We ran r2SCAN+rVV10 on Tl$_2$MgPdF$_6$ (I4/mmm) and found that its calculated density is 7.17 g/cm3 and its cohesive energy of the solid is 3.98 eV per atom. We ran PBE on GdMg$_3$ (Fm-3m) and found that its calculated density is 3.84 g/cm3, its E$_{hull}$ (compound itself excluded from the hull) is -20 meV/atom, its cohesive energy of the solid is 2.14 eV per atom and its N(E$_F$) is 0.59 per eV per atom. We ran PBE on ZnMnS$_2$ (I-42d) and found that its calculated density is 3.74 g/cm3, its E$_{hull}$ (compound itself excluded from the hull) is 10 meV/atom and its cohesive energy of the solid is 3.49 eV per atom. When Rb$_4$Mn$_3$Cl$_{12}$ (Cmmm) is calculated with PBE, the calculated density is 2.92 g/cm3, the E$_{hull}$ (compound itself excluded from the hull) is -9 meV/atom and the cohesive energy of the solid is 3.19 eV per atom. We ran r2SCAN+U on Sr$_7$V$_2$O$_6$(PO$_4$)$_2$P$_2$ (P-3m1) and found that its calculated density is 3.98 g/cm3 and its E$_{hull}$ (compound itself excluded from the hull) is 58 meV/atom. When Cu$_2$HgS$_2$ (C2) (without spin polarization) is calculated with r2SCAN, the calculated density is 6.60 g/cm3 and the cohesive energy of the solid is 3.03 eV per atom. We ran optB86b-vdW on CsKPtTe$_2$ (Cmcm) and found that its calculated density is 5.71 g/cm3 and its E$_{hull}$ (compound itself excluded from the hull) is 142 meV/atom. When LaMg (Fd-3m) is calculated with r2SCAN, the calculated density is 4.49 g/cm3, the E$_{hull}$ (compound itself excluded from the hull) is 182 meV/atom, the cohesive energy of the solid is 2.76 eV per atom and the N(E$_F$) is 1.06 per eV per atom. We ran PBE on Ce$_2$Mo$_2$C$_3$ (C2/m) and found that its calculated density is 7.91 g/cm3, its E$_{hull}$ (compound itself excluded from the hull) is -50 meV/atom, its cohesive energy of the solid is 6.72 eV per atom and its N(E$_F$) is 0.78 per eV per atom. We ran r2SCAN on Li$_2$ZnO$_2$ (F-43m) and found that its calculated density is 3.72 g/cm3, its E$_{hull}$ (compound itself excluded from the hull) is 44 meV/atom and its cohesive energy of the solid is 3.88 eV per atom. We ran r2SCAN on La$_2$ZnO$_4$ (Cmce) and found that its calculated density is 6.88 g/cm3, its E$_{hull}$ (compound itself excluded from the hull) is 57 meV/atom and its cohesive energy of the solid is 6.00 eV per atom. We ran r2SCAN on ScRuB$_2$ (Pnma) and found that its calculated density is 6.22 g/cm3, its cohesive energy of the solid is 6.44 eV per atom and its N(E$_F$) is 0.499 per eV per atom. We ran r2SCAN on CaMn6Ga4Sn2 (Amm2) and found that its calculated density is 6.59 g/cm3, its E$_{hull}$ (compound itself excluded from the hull) is 58 meV/atom, its cohesive energy of the solid is 3.25 eV per atom and its N(E$_F$) is 0.42 per eV per atom. When Y$_3$Pt$_7$Be$_2$ (R-3m) is calculated with PBE, the calculated density is 13.38 g/cm3, the E$_{hull}$ (compound itself excluded from the hull) is -36 meV/atom, the cohesive energy of the solid is 5.94 eV per atom and the N(E$_F$) is 0.39 per eV per atom. We ran r2SCAN on Rb$_2$CuFeS$_4$ (Fddd) and found that its calculated density is 3.35 g/cm3, its E$_{hull}$ (compound itself excluded from the hull) is 83 meV/atom, its cohesive energy of the solid is 3.56 eV per atom and its N(E$_F$) is 0.33 per eV per atom. When K$_5$ScO$_2$F$_4$ (P-3m1) is calculated with r2SCAN, the calculated density is 2.98 g/cm3 and the cohesive energy of the solid is 4.35 eV per atom.